Computed values

Within r²SCAN on r²SCAN+rVV10 geometries, Re-doped HfS₂ (P3̅m1), 4.17% Re_Hf, 6.2×10²⁰ cm⁻³ (layered bulk, periodic dopants (q = 0), undoped r2SCAN+rVV10 cell, w/o SOC) (remark: not checked against measurements) is found to have a conduction-band velocity normalised to the undoped value, after correction for supercell folding, at the energy to which one electron per dopant would fill the band of 0.88, an unfolded CB spectral weight at EF assuming 1 e⁻ per dopant of 66 %, a Re character of the CB (at EF for 1 e⁻ per dopant) of 19 % and a host CB weight on the substitution site before doping (at EF for one electron per dopant) of 3.4 %.

Within r²SCAN on r²SCAN+rVV10 geometries, 2H-MoTe₂ (P63/mmc) substitutionally doped with antimony to 5.4×10²⁰ cm⁻³ (2.08% of the tellurium sites) (layered bulk, periodic dopants (q = 0), undoped r2SCAN+rVV10 cell, w/o SOC) (remark: not checked against measurements; the mass is rough, as the band is strongly mixed) is found to have a doped-to-undoped band velocity ratio at the Fermi surface, corrected for supercell band folding of 1.06.

Within LAK on r²SCAN geometries, Sb-substituted R3m InGaZnO₄ (Zn-site fraction 4%, dopant density 4.9×10²⁰ cm⁻³) (crystalline, Ga and Zn in distinct layers, ordered neutral dopants, lattice constants fixed at pristine r2SCAN values, dopant site symmetry m, SOC neglected) (remark: not checked against measurements) is found to have a doped-to-undoped band velocity ratio at the Fermi surface, corrected for supercell band folding of 0.89, a spectral weight of the unfolded band at the Fermi surface of 90 %, a Sb band character at EF of 2.1 % and a host band weight on the substitution site before doping (at the Fermi surface) of 0.4 %.

Zn2SnO4 (P4122) with Ta on 12.5% of the Sn sites (1.5×10²¹ cm⁻³) (periodic array of neutral dopants, at the undoped r2SCAN lattice, no spin-orbit coupling) was studied in TASK on r²SCAN geometries (remark: not checked against measurements), where its doped-to-undoped band velocity ratio at the Fermi surface, corrected for supercell band folding equals 0.82, its spectral weight of the unfolded band at the Fermi surface equals 74 %, its Ta band character at EF equals 13 % and its host band weight on the substitution site before doping (at the Fermi surface) equals 3.1 %.

Within TASK on r²SCAN geometries, InGaZnO4 (R3m) with Sb on 4% of the In sites (4.9×10²⁰ cm⁻³) (crystal with Ga and Zn in separate layers, periodic array of neutral dopants, at the undoped r2SCAN lattice, no spin-orbit coupling) (remark: not checked against measurements) is found to have a conduction-band velocity normalised to the undoped value, after correction for supercell folding, at the energy to which one electron per dopant would fill the band of 0.98, an unfolded CB spectral weight at EF assuming 1 e⁻ per dopant of 88 %, a Sb character of the CB (at EF for 1 e⁻ per dopant) of 2.0 % and a host CB weight on the substitution site before doping (at EF for one electron per dopant) of 1.1 %.

cubic ZnS:I (F-43m) with I_S on 1.56% of S sites, 4.0×10²⁰ cm⁻³ (periodic neutral impurities, r2SCAN lattice of the undoped host, spin-orbit coupling neglected) was studied in DFT (r2SCAN) (remark: not checked against measurements), where its doped-to-undoped band velocity ratio at the Fermi surface, corrected for supercell band folding equals 0.99, its spectral weight of the unfolded band at the Fermi surface equals 95 %, its I band character at EF equals 0.4 % and its host band weight on the substitution site before doping (at the Fermi surface) equals 0.9 %.

Si₃Ge (P-4m2) doped with oxygen to 7.5×10²⁰ cm⁻³ (6.25% of the germanium sites) (ordered alloy, periodic array of neutral dopants, at the undoped r2SCAN lattice, site symmetry mm2, no spin-orbit coupling) was studied in TASK on r²SCAN geometries (remark: not checked against measurements), where its conduction-band velocity normalised to the undoped value, after correction for supercell folding, at the energy to which one electron per dopant would fill the band equals 0.91, its unfolded CB spectral weight at EF assuming 1 e⁻ per dopant equals 82 %, its O character of the CB (at EF for 1 e⁻ per dopant) equals 1.5 % and its host CB weight on the substitution site before doping (at EF for one electron per dopant) equals 1.6 %.

Within HSE06 on r²SCAN geometries, ZnO:Ge (P6₃mc) with [Ge] = 8.8×10²⁰ cm⁻³ (2.08% of Zn sites) (non-SOC calculation, ordered array of charge-neutral dopants, undoped r2SCAN cell parameters, dopant point group 3m) (remark: not checked against measurements) is found to have a doped-to-undoped band velocity ratio at the Fermi surface, corrected for supercell band folding of 1.03, a spectral weight of the unfolded band at the Fermi surface of 92 %, a Ge band character at EF of 2.5 % and a host band weight on the substitution site before doping (at the Fermi surface) of 0.9 %.

Within DFT (r2SCAN), Re-doped InGaZnO₄ (R3m, 11.1% of In sites substituted, 1.4×10²¹ cm⁻³) (host crystal with unmixed Ga and Zn layers at its undoped r2SCAN lattice constants, regularly spaced neutral dopants, without spin-orbit effects) (remark: not checked against measurements) is found to have a doped-to-undoped band velocity ratio at the Fermi surface, corrected for supercell band folding of 0.89, a spectral weight of the unfolded band at the Fermi surface of 88 %, a Re band character at EF of 7.6 % and a host band weight on the substitution site before doping (at the Fermi surface) of 3.0 %.

Within LAK on r²SCAN geometries, BP (F-43m) at a substitutional Ge doping level of 6.7×10²⁰ cm⁻³ (P-site dopant fraction x = 1.56%) (periodic neutral impurities, r2SCAN lattice of the undoped host, spin-orbit coupling neglected) (remark: not checked against measurements) is found to have a doped-to-undoped band velocity ratio at the Fermi surface, corrected for supercell band folding of 0.93, a spectral weight of the unfolded band at the Fermi surface of 81 %, a Ge band character at EF of 6.2 % and a host band weight on the substitution site before doping (at the Fermi surface) of 0.9 %.

heavily selenium-doped AlAs (F-43m, 1.4×10²¹ dopant atoms/cm³ on 6.25% of the arsenic sites) (periodic neutral impurities, r2SCAN lattice of the undoped host, spin-orbit coupling neglected) was studied in LAK on r²SCAN geometries (remark: not checked against measurements), where its doped-to-undoped band velocity ratio at the Fermi surface, corrected for supercell band folding equals 1, its spectral weight of the unfolded band at the Fermi surface equals 97 %, its Se band character at EF equals 4.3 % and its host band weight on the substitution site before doping (at the Fermi surface) equals 2.2 %.

Within LAK on r²SCAN geometries, GaN:Pb (P6₃mc) with [Pb] = 6.1×10²⁰ cm⁻³ (1.39% of Ga sites) (periodic neutral impurities, r2SCAN lattice of the undoped host, spin-orbit coupling neglected) (remark: not checked against measurements) is found to have a conduction-band velocity normalised to the undoped value, after correction for supercell folding, at the energy to which one electron per dopant would fill the band of 0.92, an unfolded CB spectral weight at EF assuming 1 e⁻ per dopant of 82 %, a Pb character of the CB (at EF for 1 e⁻ per dopant) of 3.3 % and a host CB weight on the substitution site before doping (at EF for one electron per dopant) of 0.5 %.

wurtzite CdS (P6₃mc) in which Al replaces 6.25% of the Cd atoms, a dopant density of 1.2×10²¹ cm⁻³ (non-SOC calculation, ordered array of charge-neutral dopants, undoped r2SCAN+rVV10 cell parameters) was studied in LAK on r²SCAN geometries (remark: not checked against measurements), where its doped-to-undoped band velocity ratio at the Fermi surface, corrected for supercell band folding equals 0.98, its spectral weight of the unfolded band at the Fermi surface equals 92 %, its Al band character at EF equals 3.1 % and its host band weight on the substitution site before doping (at the Fermi surface) equals 3.0 %.

3C-SiC (space group F-43m) doped with 3.0×10²¹ cm⁻³ Pb occupying 6.25% of the C sites (periodic neutral impurities, r2SCAN lattice of the undoped host, spin-orbit coupling neglected) was studied in TASK on r²SCAN geometries (remark: not checked against measurements; the doped cell is a semimetal), where its conduction-band velocity normalised to the undoped value, after correction for supercell folding, at the energy to which one electron per dopant would fill the band equals 1.03, its unfolded CB spectral weight at EF assuming 1 e⁻ per dopant equals 68 %, its Pb character of the CB (at EF for 1 e⁻ per dopant) equals 10 % and its host CB weight on the substitution site before doping (at EF for one electron per dopant) equals 1.6 %.

Hf_Ga-substituted α-Ga₂O₃ (R-3c) at an Hf fraction of 1.56% on the Ga site, 6.5×10²⁰ cm⁻³ (periodic neutral impurities, r2SCAN lattice of the undoped host, spin-orbit coupling neglected) was studied in TASK on r²SCAN geometries (remark: not checked against measurements), where its doped-to-undoped band velocity ratio at the Fermi surface, corrected for supercell band folding equals 0.99, its spectral weight of the unfolded band at the Fermi surface equals 99 %, its Hf band character at EF equals 0.3 % and its host band weight on the substitution site before doping (at the Fermi surface) equals 0.9 %.

Within LAK on r²SCAN geometries, GaP (F-43m) at a substitutional Si doping level of 7.7×10²⁰ cm⁻³ (P-site dopant fraction x = 3.12%) (periodic neutral impurities, r2SCAN lattice of the undoped host, spin-orbit coupling neglected) (remark: not checked against measurements) is found to have a doped-to-undoped band velocity ratio at the Fermi surface, corrected for supercell band folding of 0.99, a spectral weight of the unfolded band at the Fermi surface of 77 %, a Si band character at EF of 8.0 % and a host band weight on the substitution site before doping (at the Fermi surface) of 2.3 %.